Calculated properties

Crystal; Symmetry; Theory; Static dielectric constant
CsYO₂; I-42d, #122; DFT-r2SCAN; 10.1